Computed values

Within r2SCAN+rVV10 with HSE06 band edges, P-6m2 MoP(0001) on Cm ScAl3N4(010) [wurtzite (11-20)] (remark: this method failed a lab check: a barrier's change between two metals on one substrate) is found to have a φ_Bn of 2.23 eV and a φ_Bp of 2.81 eV. C2/m As2Te3(001) on Pmc21 AlInN2(100) [wurtzite (11-20)] was studied in r2SCAN+rVV10 with HSE06 band edges, where its valence band step from AlInN2 to As2Te3 equals 0.976 eV and its conduction band step from AlInN2 to As2Te3 equals -0.874 eV. Within r2SCAN+rVV10 with HSE06 band edges, Ir(111) on a ZnO(10−10) (wurtzite type) substrate is found to have a φ_Bn of 0.559 eV. Experiment gives Ir on ZnO a Schottky barrier for electrons of 0.54 eV ((000-1) face, low defect density, no plasma clean, ideality factor 1.66, I-V). 1L-GaTe/Cu3Au(111) was studied in r2SCAN+rVV10 with HSE06 band edges (remark: this method failed a lab check: a barrier's change between two contacts, against spectra), where its φ_Bn equals 0.570 eV and its φ_Bp equals 1.55 eV. Within r²SCAN, the Zn3Ta/a-Al2O3 interface (remark: a learned potential made the glass) is found to have an electrode work function (WF) after interface cleavage of 4.09 eV and a work per unit area to separate the interface without relaxation of 0.935 J/m2. CaO(100) (Fm-3m) on top of BaSnO3(100) (Pm-3m) was studied in r2SCAN+rVV10, where its work of separation W_sep equals 1.21 J/m2, its minimum atom–atom distance between film and substrate equals 2.16 Å and its interface dipole equals -1.40 eV. Within r2SCAN+rVV10 with HSE06 band edges, a TaB(010) (Cmcm)/BaSnF6(10-10) (R-3) stack (remark: this method failed a lab check: a barrier's change between two metals on one substrate) is found to have a φ_Bn of 0.310 eV and a φ_Bp of 7.44 eV. Within r2SCAN+rVV10, WS2(0001) (P63/mmc) on top of ZnO(0001)B (P63mc), coincidence cell 2 is found to have a work of separation W_sep of 0.657 J/m2 and a minimum atom–atom distance between film and substrate of 2.28 Å. Pm-3m MgPd(110) on Fd-3m Gd2Sn2O7(110) was studied in r2SCAN+rVV10 (remark: this method failed a lab check: work of separation), where its work of separation W_sep equals 1.35 J/m2. Within r2SCAN+rVV10, Ti2AlN(0001) (P63/mmc) on top of PtIn2(111) (Fm-3m) is found to have a work of separation W_sep of 3.19 J/m2, a minimum atom–atom distance between film and substrate of 2.71 Å and a ΔΦ (Ti2AlN relative to PtIn2) of 0.589 eV. 1L-antimonene/Rh(111) was studied in r2SCAN+rVV10 with HSE06 band edges (remark: the sheet didn't stay whole; this method failed a lab check: a barrier's change between two contacts, against spectra), where its φ_Bn equals 0.981 eV and its φ_Bp equals 0.489 eV. Within HSE06 + spin-orbit coupling, the In0.1875Al0.0625Ga0.75As/AlAs interface, coherently strained to (001)-oriented GaAs is found to have a conduction band step from In0.1875Al0.0625Ga0.75As to AlAs of 0.231 eV, a valence band step from AlAs to In0.1875Al0.0625Ga0.75As of 0.619 eV, a calculated band gap of In0.1875Al0.0625Ga0.75As of 1.12 eV and a calculated band gap of AlAs of 1.97 eV. Within r2SCAN+rVV10, monolayer InOBr stacked on monolayer ZrSSe is found to have an interlayer adhesion energy of 11.0 meV/Å^2, a van der Waals gap of 3.42 Å and an interface dipole of -0.0510 eV. Within HSE06 + spin-orbit coupling, the Ge/Zn0.25Cd0.625Mg0.125S interface, coherently strained to (110)-oriented Ge (remark: this method failed a lab check: barrier for electrons) is found to have a conduction band step from Ge to Zn0.25Cd0.625Mg0.125S of -0.283 eV. Within r2SCAN+rVV10 with HSE06 band edges, La2SiO5(010) (P21/c)/BAsO4(100) (I-4) is found to have a valence band step from BAsO4 to La2SiO5 of 3.15 eV and a conduction band step from BAsO4 to La2SiO5 of 2.64 eV. Within r2SCAN+rVV10 with HSE06 band edges, SrZrO3(110) (Pm-3m)/BaSnF6(01-12) (R-3) is found to have a valence band step from BaSnF6 to SrZrO3 of 4.20 eV and a conduction band step from BaSnF6 to SrZrO3 of 1.30 eV. Within r2SCAN+rVV10, Nb3Te(100) (Pm-3n) on top of Y3TaO7(010) (C2221) is found to have a minimum atom–atom distance between film and substrate of 2.20 Å and an interface dipole of 0.849 eV. Within r2SCAN+rVV10, P63/mmc Ta2AlC(0001) on Pnma NiSi(001) is found to have a work of separation W_sep of 4.38 J/m2, a minimum atom–atom distance between film and substrate of 2.51 Å and a ΔΦ (Ta2AlC relative to NiSi) of 0.480 eV. a RuAl(111) (Pm-3m)/YOF(0001) (R-3m) stack was studied in r2SCAN+rVV10 with HSE06 band edges (remark: this method failed a lab check: a barrier's change between two metals on one substrate), where its φ_Bn equals 3.17 eV and its φ_Bp equals 3.49 eV. Within r2SCAN+rVV10, Sr2Si(010) (Pnma) on top of SiC2N4(111) (Pn-3m) is found to have a minimum atom–atom distance between film and substrate of 2.24 Å. Within r2SCAN+rVV10, Co2FeSi(100) (Fm-3m) on top of CuSe2(101) (Pnnm) is found to have a work of separation W_sep of 2.79 J/m2, a minimum atom–atom distance between film and substrate of 2.27 Å and a ΔΦ (Co2FeSi relative to CuSe2) of -0.982 eV. Cmce KO(110) on Pnma PrScO3(001) was studied in r2SCAN+rVV10, where its work of separation W_sep equals 0.905 J/m2, its minimum atom–atom distance between film and substrate equals 2.20 Å and its interface dipole equals -2.52 eV. CuScS2(11-20) (P3m1) on top of ZrSiO4(100) (I41/amd) was studied in r2SCAN+rVV10, where its work of separation W_sep equals 0.758 J/m2, its minimum atom–atom distance between film and substrate equals 2.23 Å and its interface dipole equals 0.617 eV. RhF3(01-12) (R-3c)/Al2O3(01-12) (R-3c) was studied in r2SCAN+rVV10 with HSE06 band edges, where its valence band step from Al2O3 to RhF3 equals 0.817 eV and its conduction band step from Al2O3 to RhF3 equals -4.18 eV.